Calculated properties

At the PBEsol+DMFT level, ScHfRhZn (F-43m) shows a largest screened d-shell local moment in the paramagnetic phase of 0.043 μB and a maximum equal-time d-shell moment of 1.223 μB.